- barium manganese trioxide (space group P4mm): r2SCAN+U net magnetic moment μ 0.60 μ_B/atom
- Σ5(310) symmetric tilt grain boundary of Ni doped with Nb: PBE work of separation W_sep 4.24 J/m2, solute segregation energy ΔE_seg -1.18 eV per solute, embrittling potency of the solute -0.823 eV per solute, segregation energy E_seg of the most weakly bound solute atom -1.18 eV